Simulation summary

Formula  Symmetry  Method  Result
monoclinic Cs₂TcBr₂Cl₄  C2/m, #12  r2SCAN + SOC  orbital moment per Tc atom for M ∥ [−0.35 0 1] 0.006 Bohr magnetons; orbital moment per Br atom for M ∥ [−0.35 0 1] 0.002 Bohr magnetons; Tc orbital magnetic moment (spin quantization axis along b) 0.010 Bohr magnetons; Br orbital magnetic moment (spin quantization axis along b) 0.003 Bohr magnetons
Y2Mg2Co  C2/c  r2SCAN + SOC  Y orbital magnetic moment (spin quantization axis along b) -0.002 Bohr magnetons; Co orbital magnetic moment (spin quantization axis along b) 0.065 Bohr magnetons; orbital moment per Y atom for M ∥ [0.38 0 1] -0.004 Bohr magnetons; orbital moment per Co atom for M ∥ [0.38 0 1] 0.059 Bohr magnetons
trigonal FeCo₅  P3̄m1, #164  r2SCAN + SOC  orbital moment μ_L of Fe for spins parallel to the c axis 0.052 Bohr magnetons; Fe orbital moment for magnetization along the a axis 0.052 Bohr magnetons
orthorhombic TiAgAl  Imma, #74  r2SCAN + SOC  Ti orbital moment for magnetization along the a axis -0.016 Bohr magnetons; Ti orbital magnetic moment (spin quantization axis along b) -0.017 Bohr magnetons
Mn2CoGe  P4/mmm  r2SCAN + SOC  orbital moment μ_L of Mn for spins parallel to the c axis 0.013 Bohr magnetons; Mn orbital moment for magnetization along the a axis 0.015 Bohr magnetons
rhombohedral Mg₂MnTi₃S₈  R3̄m, #166  r2SCAN + SOC  orbital moment μ_L of Mn for spins parallel to the c axis 0.003 Bohr magnetons; Mn orbital moment for magnetization along the a axis 0.004 Bohr magnetons
tetragonal Fe₂Rh₅Pd  I4/mmm, #139  r2SCAN + SOC  orbital moment μ_L of Fe for spins parallel to the c axis 0.056 Bohr magnetons; orbital moment μ_L of Pd for spins parallel to the c axis 0.014 Bohr magnetons; Fe orbital moment for magnetization along the a axis 0.059 Bohr magnetons; Pd orbital moment for magnetization along the a axis 0.012 Bohr magnetons
hexagonal MnNi₃Ge₂  P6₃/mmc, #194  r2SCAN + SOC  orbital moment μ_L of Mn for spins parallel to the c axis 0.018 Bohr magnetons; Mn orbital moment for magnetization along the a axis 0.014 Bohr magnetons
BaZnMn2F8  P2/m  r2SCAN + SOC  orbital moment per Mn atom for M ∥ [0.98 0 1] 0.001 Bohr magnetons; orbital moment per Mn atom for M ∥ [1 0 −0.87] 0.002 Bohr magnetons
Ba2Fe4AsP3  Amm2  r2SCAN + SOC  orbital moment μ_L of Fe for spins parallel to the c axis 0.056 Bohr magnetons; Fe orbital moment for magnetization along the a axis 0.057 Bohr magnetons
hexagonal Zr₆MnAs₂  P6̄2m, #189  r2SCAN + SOC  orbital moment μ_L of Mn for spins parallel to the c axis -0.003 Bohr magnetons; orbital magnetic moment of manganese with spins along [120] -0.007 Bohr magnetons
tetragonal MnPd₆Ag  P4/mmm, #123  r2SCAN + SOC  orbital moment μ_L of Mn for spins parallel to the c axis 0.015 Bohr magnetons; Mn orbital moment for magnetization along the a axis 0.016 Bohr magnetons
orthorhombic MnNi₁₄Ir  Amm2, #38  r2SCAN + SOC  Mn orbital moment for magnetization along the a axis 0.042 Bohr magnetons; Ir orbital moment for magnetization along the a axis 0.004 Bohr magnetons; orbital moment μ_L of Mn for spins parallel to the c axis 0.040 Bohr magnetons; orbital moment μ_L of Ir for spins parallel to the c axis 0.021 Bohr magnetons
tetragonal BeMnSe₂  I4̄2d, #122  r2SCAN + SOC  orbital moment μ_L of Mn for spins parallel to the c axis 0.015 Bohr magnetons; Mn orbital moment for magnetization along the a axis 0.012 Bohr magnetons
orthorhombic NbFeGa  Imma, #74  r2SCAN + SOC  Nb orbital moment for magnetization along the a axis 0.009 Bohr magnetons; Ga orbital moment for magnetization along the a axis -0.002 Bohr magnetons; Nb orbital magnetic moment (spin quantization axis along b) 0.005 Bohr magnetons; Ga orbital magnetic moment (spin quantization axis along b) -0.001 Bohr magnetons
tetragonal Sc₂MnPd₉  P4/mmm, #123  r2SCAN + SOC  orbital moment μ_L of Sc for spins parallel to the c axis 0.003 Bohr magnetons; orbital moment μ_L of Mn for spins parallel to the c axis 0.013 Bohr magnetons; Sc orbital moment for magnetization along the a axis 0.002 Bohr magnetons; Mn orbital moment for magnetization along the a axis 0.013 Bohr magnetons